Calculated properties

Q: What does r2SCAN give for cubic YNbO4 (space group #216)?
A: The ρ_calc is 2.118 g/cm3, the mean distance to the closest neighbouring atom is 1.891 Å, the unit cell dimension a is 9.169 Å and the avg. NN distance at the Y site (4 neighbors) is 2.127 Å.
Measurements on YNbO4 (C2/c) find a density of 5.52 g/cm³.

Q: What does r2SCAN give for monoclinic BeZnCd4S6 (space group #8)?
A: The ρ_calc is 4.483 g/cm3, the mean distance to the closest neighbouring atom is 2.316 Å, the unit cell dimension a is 6.895 Å, the lattice parameter b is 11.93 Å, the lattice parameter c is 6.449 Å and the lattice angle β of the conventional cell is 90.03 deg.

Q: What does HSE06 give for rhombohedral BAl6P6As (space group #160)?
A: The ρ_calc is 2.621 g/cm3, the mean distance to the closest neighbouring atom is 2.292 Å, the unit cell dimension a is 3.804 Å, the lattice parameter c is 65.74 Å and the avg. NN distance at the B site (4 neighbors) is 2.201 Å.

Q: What does PBEsol give for Ir2Co5NiGe4 (space group Fmm2)?
A: The ρ_calc is 11.36 g/cm3, the mean distance to the closest neighbouring atom is 2.347 Å, the unit cell dimension a is 7.009 Å, the lattice parameter b is 7.126 Å, the lattice parameter c is 12.04 Å and the avg. NN distance at the Ir site (9 neighbors) is 2.620 Å.

Task: estimate the r2SCAN result for Sc2ZrN3 (space group P-3m1).
Answer: ρ_calc 5.327 g/cm3, mean distance to the closest neighbouring atom 2.256 Å, unit cell dimension a 3.200 Å, lattice parameter c 7.844 Å and avg. NN distance at the Zr site (6 neighbors) 2.267 Å

Task: estimate the r2SCAN result for tetragonal Mg2SnGeP4 (space group #82).
Answer: ρ_calc 3.221 g/cm3, mean distance to the closest neighbouring atom 2.409 Å, unit cell dimension a 5.819 Å, lattice parameter c 11.08 Å, average distance d_avg from Ge to the 4 nearest atoms 2.334 Å and average distance d_avg from Sn to the 4 nearest atoms 2.515 Å

Task: estimate the PBEsol result for orthorhombic HfTiMo6 (space group #65).
Answer: ρ_calc 10.56 g/cm3, mean distance to the closest neighbouring atom 2.717 Å, unit cell dimension a 6.322 Å, lattice parameter b 8.952 Å, lattice parameter c 4.456 Å and mean first-shell distance ⟨R⟩ for the Mo site 2.821 Å

Q: What does r2SCAN give for cubic Ba2HfTaO6 (space group #225)?
A: The ρ_calc is 8.614 g/cm3, the mean distance to the closest neighbouring atom is 2.218 Å, the unit cell dimension a is 8.257 Å and the avg. NN distance at the Hf site (6 neighbors) is 2.093 Å.